Task: estimate the rev-vdW-DF2 result for ZrMoW (No. 74).
Answer: density of states within about 0.2 eV of the Fermi energy 0.502 states/eV per atom

Q: What does AM05 give for V₃B₄ (No. 71) (sheared by +4.5% between the [001] and [010] axes)?
A: The density of states within about 0.2 eV of the Fermi energy is 0.412 states/eV per atom.

Q: What does WC give for Nb₃B₂ (No. 127)?
A: The density of states within about 0.2 eV of the Fermi energy is 0.296 states/eV per atom.

Q: What does AM05 give for MoGe (Pnma)?
A: The density of states within about 0.2 eV of the Fermi energy is 0.319 states/eV per atom.

Task: estimate the TM result for CaRh₂O₆ (No. 162) (remark: doubtful: the average over energy may be far from the value at the Fermi level itself, and can even change the other way).
Answer: density of states within about 0.2 eV of the Fermi energy 0.524 states/eV per atom

Task: estimate the HSE06 hybrid DFT result for ZrPb (No. 141).
Answer: density of states within about 0.2 eV of the Fermi energy 0.523 states/eV per atom and mean Fermi speed 4.582 10⁵ m/s

Q: What does HSE06 hybrid DFT give for TaZnIn₂ (No. 123)?
A: The density of states within about 0.2 eV of the Fermi energy is 0.591 states/eV per atom and the mean Fermi speed is 5.326 10⁵ m/s.

Q: What does HISS+SOC give for Sc₂TaC₂ (No. 15) (ε_biax = -3% in the (001) plane, all other strains zero)?
A: The density of states within about 0.2 eV of the Fermi energy is 0.229 states/eV per atom, the strain energy per atom is 34.47 meV atom⁻¹ and the mean biaxial stress (tension positive) is -13.74 GPa.

Task: estimate the r2SCAN meta-GGA result for HfRhPtZn (No. 119).
Answer: density of states within about 0.2 eV of the Fermi energy 0.264 states/eV per atom and mean Fermi speed 7.863 10⁵ m/s

Q: What does r2SCAN meta-GGA give for TiV₆Mn₂ (No. 12)?
A: The density of states within about 0.2 eV of the Fermi energy is 0.949 states/eV per atom, the Hill shear modulus is 63.55 GPa, the Hill-averaged Young's modulus is 172.8 GPa, the Poisson's ratio (Hill) is 0.359, the speed of sound (longitudinal, polycrystalline) is 6.590 km/s and the transverse sound velocity vt of the polycrystalline aggregate is 3.089 km/s.

Task: estimate the r²SCAN-L result for W₂RuCo (No. 123).
Answer: density of states within about 0.2 eV of the Fermi energy 0.826 states/eV per atom and mean Fermi speed 4.902 10⁵ m/s

Task: estimate the r2SCAN meta-GGA result for HfFeMg₄ (No. 216) (remark: not the ground state).
Answer: density of states within about 0.2 eV of the Fermi energy 0.566 states/eV per atom, DOS spin polarization near EF -0.11 % and maximum local spin moment 3.121 μB

Task: estimate the TPSS result for CoPtNiSi₃ (No. 25).
Answer: density of states within about 0.2 eV of the Fermi energy 0.539 states/eV per atom

Q: What does r²SCAN+rVV10 give for B2 RhIn?
A: The density of states within about 0.2 eV of the Fermi energy is 0.580 states/eV per atom and the mean Fermi speed is 3.908 10⁵ m/s.

Q: What does r2SCAN meta-GGA give for B19 TiPt (No. 51) (ε_biax = +2% in the (100) plane, all other strains zero)?
A: The density of states within about 0.2 eV of the Fermi energy is 0.928 states/eV per atom, the mean Fermi speed is 3.240 10⁵ m/s, the strain energy per atom is 16.39 meV atom⁻¹ and the mean biaxial stress (tension positive) is 8.305 GPa.

Q: What does DFT-LDA give for Ti₂NbWC₃ (No. 8) (remark: doubtful: the average over energy may be far from the value at the Fermi level itself, and can even change the other way)?
A: The density of states within about 0.2 eV of the Fermi energy is 0.394 states/eV per atom.

Task: estimate the r2SCAN meta-GGA result for Nb₂AuC (No. 194) (biaxially strained by +1% in the (112̄0) plane).
Answer: density of states within about 0.2 eV of the Fermi energy 0.516 states/eV per atom, strain energy per atom 2.971 meV atom⁻¹ and mean biaxial stress (tension positive) 3.327 GPa

Task: estimate the OFR2 result for CoAu₂Ga₂ (No. 156).
Answer: density of states within about 0.2 eV of the Fermi energy 0.572 states/eV per atom, DOS spin polarization near EF -28.79 % and maximum local spin moment 0.963 μB

Q: What does GAM give for RhCu₇ (No. 225)?
A: The density of states within about 0.2 eV of the Fermi energy is 0.438 states/eV per atom.

Task: estimate the DFT-LDA result for AuCuZn₄ (No. 12).
Answer: density of states within about 0.2 eV of the Fermi energy 0.211 states/eV per atom

Task: estimate the DFT-LDA result for γ′-Pt₃Al (ε_biax = +1.6% in the (110) plane, all other strains zero).
Answer: density of states within about 0.2 eV of the Fermi energy 0.707 states/eV per atom, mean Fermi speed 3.741 10⁵ m/s, strain energy per atom 13.76 meV atom⁻¹ and mean biaxial stress (tension positive) 9.053 GPa

Task: estimate the DFT (PBEsol) result for VRhCoPt (Pmmm).
Answer: density of states within about 0.2 eV of the Fermi energy 0.815 states/eV per atom, mean Fermi speed 2.812 10⁵ m/s, maximum local spin moment 0.862 μB, MCA energy (positive for easy-axis anisotropy) -0.235 meV atom⁻¹, magnetocrystalline anisotropy energy density (positive for an easy axis) -2.942 MJ/m³ and mL (most magnetic element) 0.012 μB

Task: estimate the r2SCAN meta-GGA result for PdTe₅ (No. 12) (biaxially strained by +2% in the (001) plane).
Answer: density of states within about 0.2 eV of the Fermi energy 0.126 states/eV per atom, strain energy per atom 3.640 meV atom⁻¹ and mean biaxial stress (tension positive) 0.989 GPa

Task: estimate the rev-vdW-DF2 result for IrPt (No. 166).
Answer: density of states within about 0.2 eV of the Fermi energy 1.306 states/eV per atom and mean Fermi speed 4.942 10⁵ m/s

Q: What does AM05 give for CdSe (No. 225) (ε_[001] = +0.75%, uniaxial)?
A: The density of states within about 0.2 eV of the Fermi energy is 0.312 states/eV per atom, the mean Fermi speed is 4.079 10⁵ m/s, the strain energy per atom is 0.246 meV atom⁻¹ and the uniaxial normal stress (compression negative) is 0.626 GPa.

Q: What does SCAN+rVV10 give for HfZrVS6 (R3) (on the lattice of HfZrVSe6)?
A: The density of states within about 0.2 eV of the Fermi energy is 0.397 states/eV per atom, the DOS spin polarization near EF is 94.71 % and the maximum local spin moment is 1.231 μB.

Q: What does DFT (PBEsol) give for MgCd₄O₅ (No. 87)?
A: The density of states within about 0.2 eV of the Fermi energy is 0.138 states/eV per atom.

Task: estimate the r2SCAN meta-GGA result for CdSn2HgSe4 (P2/m) (on the lattice of MgSn2HgSe4).
Answer: density of states within about 0.2 eV of the Fermi energy 0.241 states/eV per atom

Q: What does LAK give for V₂CrRuN₄ (No. 156)?
A: The density of states within about 0.2 eV of the Fermi energy is 0.587 states/eV per atom.

Q: What does DFT (PBEsol) give for CrTa₂Se₄ (No. 12)?
A: The density of states within about 0.2 eV of the Fermi energy is 0.498 states/eV per atom, the DOS spin polarization near EF is 35.10 % and the maximum local spin moment is 3.074 μB.

Task: estimate the LDA (VWN) result for TaTiRu₂ (No. 123).
Answer: density of states within about 0.2 eV of the Fermi energy 1.073 states/eV per atom and mean Fermi speed 3.091 10⁵ m/s

Q: What does DFT (PBEsol) give for Ti₅FeZn₄ (No. 123)?
A: The density of states within about 0.2 eV of the Fermi energy is 0.714 states/eV per atom, the DOS spin polarization near EF is 9.75 %, the maximum local spin moment is 0.462 μB, the MCA energy (positive for easy-axis anisotropy) is -0.001 meV atom⁻¹, the magnetocrystalline anisotropy energy density (positive for an easy axis) is -0.011 MJ/m³ and the mL (most magnetic element) is 0.008 μB.